Computed values

With r²SCAN, we obtain for B occupying the Si site at the junction of C49 TiSi2(010) with Si(001) (2D concentration of 0.84×10¹⁴ atoms per cm²) (remark: another sort of site lies lower; the contact is strongly strained; the reference site may not be converged; an idealized interface; this method failed its lab check) a segregation energy from bulk Si of -0.47 eV and an E_seg (bulk C49-TiSi2 → interface) of 0.44 eV. With r²SCAN, we obtain for the a-Sr0.5Ta0.5O1.07N0.46/4H-SiC insulator-semiconductor interface (remark: a learned potential made the glass) a gate dielectric density of 5.936 g cm⁻³ and an electronic dielectric constant of the gate insulator of 3.784. Calculations on rhombohedral InSe(0001) on a V2MoO8(010) substrate with r²SCAN+rVV10 with HSE06 band edges yield a valence band lineup (InSe measured from V2MoO8) of 1.49 eV and a conduction band lineup (InSe measured from V2MoO8) of 0.67 eV. With r²SCAN with HSE06 band edges, we obtain for V2B3 on InGaAs2(110) (remark: this method failed its lab check) a Schottky barrier to the conduction band of -0.17 eV and a Schottky barrier to the valence band of 0.69 eV. Calculations on Sc-for-Ni substitution at the NiSi/Si interface, NiSi(010) ∥ Si(001) (2D concentration of 1.69×10¹⁴ atoms per cm²) with r²SCAN (remark: another sort of site lies lower; a lone dopant may differ; an idealized interface; this method failed its lab check) yield an n-type SBH of 0.37 eV and a p-type Schottky barrier height of 0.41 eV. Calculations on the Ni2Ge(100)/monoclinic BiVO4(010) interface with r²SCAN+rVV10 yield a shortest distance across the interface of 1.88 Å and an interface dipole of -0.24 eV. With r²SCAN, we obtain for HfSi2 on GaAs(001) an interfacial energy per unit area (γ_int) of 0.09 J m-2. Calculations on amorphous Sc0.8Ta0.2O1.7 on InAs with r²SCAN with hybrid band edges (remark: a learned potential made the glass; this method failed its lab check) yield a conduction-edge offset (barrier for electrons) of 3.266 eV and a valence-edge offset (barrier for holes) of 2.305 eV. With r²SCAN with HSE06 band edges, we obtain for ZrN on top of AlGaAs2(001) (remark: this method failed a lab check: a barrier's change between two contacts on one III–V crystal; this method failed a lab check: a barrier's change between two nitrides or other such compounds on Si or Ge) a Schottky barrier to the conduction band of 1.06 eV and a Schottky barrier to the valence band of 0.68 eV. With r²SCAN+rVV10 with HSE06 band edges, we obtain for ZnSnP2(110) on a GaAs(110) substrate (remark: not checked against measurements) a valence band lineup (ZnSnP2 measured from GaAs) of -0.38 eV and a conduction band lineup (ZnSnP2 measured from GaAs) of 0.03 eV. In the lab, the interface of GaAs with ZnSnP2 shows a valence band offset of 0.13 eV (GaAs's edge is the higher, staggered gaps) and a conduction band offset of 0.03 eV (GaAs's edge is the higher, staggered gaps). With r²SCAN+rVV10, we obtain for Fm-3m CeO2(110) on Cmce P(010) a work of separation per unit area of 0.48 J m-2, a shortest distance across the interface of 3.12 Å and an interface dipole of -0.35 eV. With r²SCAN with HSE06 band edges, we obtain for TaB2 on top of AlAs(110) (remark: this method failed a lab check: a barrier's change between two contacts on one III–V crystal; this method failed a lab check: a barrier's change between two nitrides or other such compounds on Si or Ge) a Schottky barrier to the conduction band of 0.43 eV and a Schottky barrier to the valence band of 1.56 eV. With r²SCAN+rVV10, we obtain for the SrBr2(110)/RbSmSe2(0001) interface a work of separation per unit area of 0.53 J m-2, a shortest distance across the interface of 3.03 Å and an interface dipole of 2.59 eV. With HSE06+SOC, we obtain for ZnSe0.6875Te0.3125/Ge0.875Sn0.125 on AlAs0.8125Sb0.1875(110) (remark: this method failed a lab check: barrier for electrons) a conduction band lineup (Ge0.875Sn0.125 measured from ZnSe0.6875Te0.3125) of -0.375 eV. Calculations on an YInO3/BaxPb1−xSnO3 (x = 0.5) heterostructure on a (001) Ba0.5Pb0.5SnO3 substrate with a dielectric-dependent hybrid+SOC (remark: this method failed a lab check: barrier for electrons) yield a conduction band lineup (Ba0.5Pb0.5SnO3 measured from YInO3) of -1.683 eV. Calculations on OsO2 on top of Ge(111) with r²SCAN with HSE06 band edges (remark: this method failed its lab check) yield a Schottky barrier to the conduction band of 0.28 eV and a Schottky barrier to the valence band of 0.37 eV. With r²SCAN+rVV10, we obtain for the InS(100)/Zn2V2O7(021) interface a work of separation per unit area of 0.51 J m-2, a shortest distance across the interface of 2.12 Å and an interface dipole of 0.25 eV. Calculations on GaP(110) on a CuGaS2(110) substrate with r²SCAN+rVV10 yield a valence band lineup (GaP measured from CuGaS2) of -0.15 eV. With r²SCAN+rVV10 with HSE06 band edges, we obtain for IrO2(110) on an Ag2BaSnS4(001) substrate (remark: this method failed a lab check: a barrier's change between two metals on one substrate) a Schottky barrier to the conduction band of 1.09 eV and a Schottky barrier to the valence band of 0.23 eV. Calculations on the hexagonal ZnS(10-10) [4H polytype]/KTaO3(100) interface with r²SCAN+rVV10 yield a work of separation per unit area of 0.41 J m-2, a shortest distance across the interface of 1.89 Å and an interface dipole of 1.81 eV. With r²SCAN+rVV10 with HSE06 band edges, we obtain for P213 CoSi(100) on Pa-3 RuSe2(100) (remark: this method failed a lab check: a barrier's change between two metals on one substrate) a Schottky barrier to the conduction band of -0.15 eV and a Schottky barrier to the valence band of 1.38 eV. With HSE, we obtain for TiSi(010)/Si(110) contact with N dopant atoms on interfacial Si sites (2D concentration of 1.59×10¹⁴ atoms per cm²) (remark: another sort of site lies lower; a nearly equal site gives another shift; the contact is strongly strained; an idealized interface; the same calculation in r2SCAN failed its lab check) a segregation energy from bulk Si of -2.45 eV, a segregation energy E_seg from the TiSi interior of -1.90 eV and a ΔE for impurity transfer (bulk Si → bulk TiSi) of -0.55 eV. Calculations on TaC on AlGaN2(10-10) with r²SCAN yield an interfacial energy per unit area (γ_int) of 1.53 J m-2. With r²SCAN+rVV10, we obtain for the ZrIr3(110)/Co2FeAl(110) interface a work of separation per unit area of 5.04 J m-2, a shortest distance across the interface of 2.48 Å and a ΔΦ (ZrIr3 relative to Co2FeAl) of -0.12 eV. Calculations on Ni2Si on top of GaAs(110) with r²SCAN yield an interfacial energy per unit area (γ_int) of 1.48 J m-2. Calculations on Cd(10-10)/ML SnSe2 with r²SCAN+rVV10 yield a vacuum level shift on adding the 2D layer of 0.986 eV. With r²SCAN+rVV10, we obtain for the WB(001)/BaAgSb(10-10) interface (remark: this method failed a lab check: work of separation) a work of separation per unit area of 0.93 J m-2. Calculations on interstitial H at the Ti(0001)/4H-SiC(0001) interface (2D concentration of 3.05×10¹⁴ atoms per cm²) with r²SCAN (remark: an idealized interface; this method failed its lab check on Si and Ge) yield an electron Schottky barrier height shift, doped minus undoped of -0.04 eV. Calculations on the Cu(111)/scheelite-structured BaWO4(101) interface with r²SCAN+rVV10 with HSE06 band edges yield a Schottky barrier to the conduction band of 3.08 eV. With r²SCAN+rVV10 with HSE06 band edges, we obtain for Fm-3m NiO(100) on F-43m ZnSe(100) a valence band lineup (NiO measured from ZnSe) of -0.89 eV and a conduction band lineup (NiO measured from ZnSe) of 1.39 eV. Calculations on the CrSb(0001)/BaSiO3(001) interface with r²SCAN+rVV10 yield a shortest distance across the interface of 2.07 Å and an interface dipole of 2.42 eV. With r²SCAN, we obtain for VSn2 on top of AlGaN2(0001) an interfacial energy per unit area (γ_int) of 1.31 J m-2.